Computed values

At the transition-state theory on r2SCAN+rVV10 level, the reaction [C4H9O3P]H* + MoF6 → [C4H9O3P]MoF5* + HF at a full inhibitor layer of butylphosphonic acid (bound by BuPO3H2 + OH* → PC4H10O3* + H2O; 3.4 per nm²) on non-crystalline SiO2 with 4.1 surface OH groups per square nanometer (in-plane cell area 1.45 nm², pressure of the gas 10 Pa) (remark: not checked against measurements; from a constrained structure, not a true saddle; one patch of a glass that a learned potential made; the products lie above the transition state; the slab has a lower form; the top may be a constrained point on the way into the layer; with estimated vibrations) shows a log10 of the net turnover frequency in s⁻¹ at 250 °C, neglecting competing reactions of -1.4, a log10 of the net turnover frequency in s⁻¹ at 400 °C, neglecting competing reactions of -0.8 and a log10 of the net turnover frequency in s⁻¹ at 550 °C, neglecting competing reactions of -0.4. At the transition-state theory on r2SCAN+rVV10 level, the reaction Mo(MeCp)(CO)2(NO) → Mo(MeCp)(CO)(NO)* + CO (Mo(MeCp)(CO)2(NO) = dicarbonyl(methylcyclopentadienyl)(nitrosyl)molybdenum) at a full inhibitor layer of (dimethylamino)trimethylsilane (bound by SiMe3(NMe2) + H* → SiC3H9* + C2H7N; 2.7 per nm²) on non-crystalline Al2O3 with 7.2 surface OH groups per square nanometer (in-plane cell area 1.11 nm², pressure of the gas 10 Pa) (remark: not checked against measurements; an unconfirmed saddle; one patch of a glass that a learned potential made; the slab has a lower form; with estimated vibrations) shows a log10 of the net turnover frequency in s⁻¹ at 150 °C, neglecting competing reactions of -25.8, a log10 of the net turnover frequency in s⁻¹ at 250 °C, neglecting competing reactions of -21.4 and a log10 of the net turnover frequency in s⁻¹ at 350 °C, neglecting competing reactions of -18.3. At the transition-state theory on rev-vdW-DF2//r2SCAN+rVV10 level, the reaction Hf(NMe2)4 → C8H23HfN4* + H* (by C-H scission; Hf(NMe2)4 = tetrakis(dimethylamido)hafnium) at a full inhibitor layer of CF3COOH (bound by CF3COOH → C2OF3* + O* + ½ H2; 3.4 per nm²), less one molecule per cell, on bare W(110) (1.48 nm² cell, gas at 10 Pa) (remark: not checked against measurements; a product has no bond to the surface, and might desorb; assumes that the H is carried off; the adsorbed precursor is ionized, so this holds only at about one per cell; with estimated vibrations) shows a log10 of the net turnover frequency in s⁻¹ at 150 °C, neglecting competing reactions of 4.1, a log10 of the net turnover frequency in s⁻¹ at 250 °C, neglecting competing reactions of 3.9 and a log10 of the net turnover frequency in s⁻¹ at 350 °C, neglecting competing reactions of 2.5. According to transition-state theory on r2SCAN+rVV10, the reaction iPrOH → C3H7O* + H* (by C-H scission, with the H going to the surface's N; iPrOH = isopropanol) on bare TiN(100) surface (in-plane cell area 1.16 nm², pressure of the gas 10 Pa) (remark: this method missed its lab check on sticking probabilities; its electronic state is in doubt; the product can fall back, so it assumes a further step that takes 1 s; with estimated vibrations) has a log10 of the net turnover frequency in s⁻¹ at 150 °C, neglecting competing reactions of -14.2, a log10 of the net turnover frequency in s⁻¹ at 250 °C, neglecting competing reactions of -13.9, a log10 of the net turnover frequency in s⁻¹ at 350 °C, neglecting competing reactions of -13.7 and a log10 of the net turnover frequency in s⁻¹ at 450 °C, neglecting competing reactions of -13.5. At the transition-state theory on optB88-vdW//r2SCAN+rVV10 level, the reaction [C4H9S]* + Ru(tmm)(CO)3 → [C4H9S]Ru(tmm)(CO)2* + CO (Ru(tmm)(CO)3 = tricarbonyl(trimethylenemethane)ruthenium) at a full inhibitor layer of butanethiol (bound by BuSH → C4H9S* + ½ H2; 6.1 per nm²), less one molecule per cell, on clean (111) surface of copper (in-plane cell area 1.48 nm², pressure of the gas 10 Pa) (remark: not checked against measurements; a higher saddle may lie on the way; from a constrained structure, not a true saddle; with estimated vibrations) shows a log10 of the net turnover frequency in s⁻¹ at 150 °C, neglecting competing reactions of -26.6, a log10 of the net turnover frequency in s⁻¹ at 250 °C, neglecting competing reactions of -21.6 and a log10 of the net turnover frequency in s⁻¹ at 350 °C, neglecting competing reactions of -18.2. According to transition-state theory on ωB97M-V//r2SCAN+rVV10, the reaction Ru(tmm)(CO)3 → Ru(tmm)(CO)2* + CO (Ru(tmm)(CO)3 = tricarbonyl(trimethylenemethane)ruthenium) at a full inhibitor layer of acetic acid (bound by AcOH + OH* → C2H3O2* + H2O; 4.5 per nm²) on hydroxylated monoclinic ZrO2(-111), with 4.5 bridging OH per nm² (1.33 nm² cell, gas at 10 Pa) (remark: not checked against measurements; from a constrained structure, not a true saddle; the final products' energy is unknown; with estimated vibrations) has a log10 of the net turnover frequency in s⁻¹ at 150 °C, neglecting competing reactions of -31.8, a log10 of the net turnover frequency in s⁻¹ at 250 °C, neglecting competing reactions of -25.9 and a log10 of the net turnover frequency in s⁻¹ at 350 °C, neglecting competing reactions of -21.8. According to transition-state theory on ωB97M-V//r2SCAN+rVV10, the reaction O-H* + Hf(MeCp)2Me(OMe) → O-Hf(MeCp)2Me* + MeOH (Hf(MeCp)2Me(OMe) = methoxo(methyl)bis(methylcyclopentadienyl)hafnium) at a full inhibitor layer of trimethoxy(propyl)silane (bound by Si(nPr)(OMe)3 + H* → SiC5H13O2* + CH4O; 2.5 per nm²), less one molecule per cell, on non-crystalline HfO2 with 6.7 surface OH groups per square nanometer (in-plane cell area 1.19 nm², pressure of the gas 10 Pa) (remark: not checked against measurements; from a constrained structure, not a true saddle; one patch of a glass that a learned potential made; the products lie above the transition state; the separated products may be too high; with estimated vibrations) has a log10 of the net turnover frequency in s⁻¹ at 150 °C, neglecting competing reactions of -10.3, a log10 of the net turnover frequency in s⁻¹ at 250 °C, neglecting competing reactions of -8.4 and a log10 of the net turnover frequency in s⁻¹ at 350 °C, neglecting competing reactions of -7.5. At the transition-state theory on rev-vdW-DF2//r2SCAN+rVV10 level, the reaction Ta(NMe2)5 → Ta(NMe2)4* + NMe2* (Ta(NMe2)5 = pentakis(dimethylamido)tantalum) at a full inhibitor layer of butanethiol (bound by BuSH → C4H9S* + ½ H2; 5.7 per nm²) on clean (0001) surface of ruthenium (in-plane cell area 1.57 nm², pressure of the gas 10 Pa) (remark: not checked against measurements; a surface atom is drawn up, over an unknown barrier; from a constrained structure, not a true saddle; the final products' energy is unknown; the top may be a constrained point on the way into the layer; with estimated vibrations) shows a log10 of the net turnover frequency in s⁻¹ at 150 °C, neglecting competing reactions of -80.9, a log10 of the net turnover frequency in s⁻¹ at 250 °C, neglecting competing reactions of -66.7 and a log10 of the net turnover frequency in s⁻¹ at 350 °C, neglecting competing reactions of -56.9. At the transition-state theory on rev-vdW-DF2//r2SCAN+rVV10 level, the reaction Mo(CO)6 → Mo(CO)6* (between the inhibitors) at a full inhibitor layer of pyridine (bound by pyridine → C5H4N* + ½ H2; 4.6 per nm²), less one molecule per cell, on bare Mo(110) (1.54 nm² cell, gas at 10 Pa) (remark: not checked against measurements; from a constrained structure, not a true saddle; other bonds change too; the product can fall back, so it assumes a further step that takes 1 s; the top may be a constrained point on the way into the layer; with estimated vibrations) shows a log10 of the net turnover frequency in s⁻¹ at 150 °C, neglecting competing reactions of -0.4, a log10 of the net turnover frequency in s⁻¹ at 250 °C, neglecting competing reactions of -0.7 and a log10 of the net turnover frequency in s⁻¹ at 350 °C, neglecting competing reactions of -1.9. According to transition-state theory on optB88-vdW//r2SCAN+rVV10, the reaction N-H* + WCl5 → N-WCl4* + HCl at a full inhibitor layer of acetylacetone (enol) (bound by Hacac + NH2* → C5H7O2* + NH3; 3.4 per nm²) on amorphous Si3N4 with surface densities of 4.3 NH2 and 4.3 NH per nm² (in-plane cell area 1.16 nm², pressure of the gas 10 Pa) (remark: not checked against measurements; a structure isn't fully relaxed; from a constrained structure, not a true saddle; its edge-sharing tetrahedra may be unusually reactive; one patch of a glass that a learned potential made; other bonds change too; the final products' energy is unknown; the slab has a lower form; with estimated vibrations) has a log10 of the net turnover frequency in s⁻¹ at 250 °C, neglecting competing reactions of -30.2, a log10 of the net turnover frequency in s⁻¹ at 400 °C, neglecting competing reactions of -22.4 and a log10 of the net turnover frequency in s⁻¹ at 550 °C, neglecting competing reactions of -18.6. At the transition-state theory on rev-vdW-DF2//r2SCAN+rVV10 level, the reaction O-H* + TiCl4 → O-TiCl3* + HCl at a full inhibitor layer of bis(dimethylamino)dimethylsilane (bound by SiMe2(NMe2)2 + H* → SiC4H12N* + C2H7N; 2.0 per nm²) on non-crystalline TiO2 with 4.1 surface OH groups per square nanometer (in-plane cell area 1.46 nm², pressure of the gas 10 Pa) (remark: not checked against measurements; from a constrained structure, not a true saddle; one patch of a glass that a learned potential made; the products lie above the transition state; with estimated vibrations) shows a log10 of the net turnover frequency in s⁻¹ at 150 °C, neglecting competing reactions of -2.5, a log10 of the net turnover frequency in s⁻¹ at 250 °C, neglecting competing reactions of -1.5 and a log10 of the net turnover frequency in s⁻¹ at 350 °C, neglecting competing reactions of -0.9. At the transition-state theory on rev-vdW-DF2//r2SCAN+rVV10 level, the reaction Ru(tmm)(CO)3 → Ru(tmm)(CO)2* + CO (Ru(tmm)(CO)3 = tricarbonyl(trimethylenemethane)ruthenium) at a full inhibitor layer of (dimethylamino)trimethylsilane (bound by SiMe3(NMe2) + H* → SiC3H9* + C2H7N; 3.4 per nm²) on non-crystalline InGaZnO4 with 6.9 surface OH groups per square nanometer (in-plane cell area 1.16 nm², pressure of the gas 10 Pa) (remark: not checked against measurements; a structure isn't fully relaxed; from a constrained structure, not a true saddle; one patch of a glass that a learned potential made; the final products' energy is unknown; the slab has a lower form; with estimated vibrations) shows a log10 of the net turnover frequency in s⁻¹ at 150 °C, neglecting competing reactions of -43.9, a log10 of the net turnover frequency in s⁻¹ at 250 °C, neglecting competing reactions of -35.6 and a log10 of the net turnover frequency in s⁻¹ at 350 °C, neglecting competing reactions of -30.0. According to transition-state theory on r2SCAN+rVV10, the reaction Si-H* + Ge2H6 → Si-GeH2(GeH3)* + H2 on (2×1)-reconstructed Si0.5Ge0.5(100) with each dimer atom capped by one H (in-plane cell area 1.22 nm², pressure of the gas 10 Pa) (remark: this method missed its lab check on sticking probabilities; one random arrangement of the alloy; with estimated vibrations) has a log10 of the net turnover frequency in s⁻¹ at 150 °C, neglecting competing reactions of -21.6, a log10 of the net turnover frequency in s⁻¹ at 250 °C, neglecting competing reactions of -17.3, a log10 of the net turnover frequency in s⁻¹ at 350 °C, neglecting competing reactions of -14.4 and a log10 of the net turnover frequency in s⁻¹ at 450 °C, neglecting competing reactions of -12.3. According to transition-state theory on r2SCAN+rVV10, the reaction C4H9S* + H2O → BuSH + OH* at a full inhibitor layer of butanethiol (bound by BuSH → C4H9S* + ½ H2; 6.1 per nm²) on clean (0001) surface of cobalt (in-plane cell area 1.47 nm², pressure of the gas 10 Pa) (remark: this method missed its lab check on layers' densities and losses; a higher saddle may lie on the way) has a log10 of the net turnover frequency in s⁻¹ at 150 °C, neglecting competing reactions of -15.5, a log10 of the net turnover frequency in s⁻¹ at 250 °C, neglecting competing reactions of -11.3, a log10 of the net turnover frequency in s⁻¹ at 350 °C, neglecting competing reactions of -8.5 and a log10 of the net turnover frequency in s⁻¹ at 450 °C, neglecting competing reactions of -6.8.